Formula & Symmetry & Method & E$_{f}$ [eV atom⁻¹] \\
\hline
SrLaPTe & Pmmn & HSE06+D3 & -1.82 \\
Pd$_{3}$AgSn$_{4}$ & P6$_{3}$/mmc & DFT (r2SCAN) & -0.34 \\